{"compound": "monoclinic GeSi3", "space_group": "Cm, #8", "system": "under uniaxial strain of +1% in the [001] direction", "method": "MACE-MPA-0 (machine-learned potential)", "E_strain [meV/atom]": 0.625, "uniaxial stress (tension positive) [GPa]": 0.904}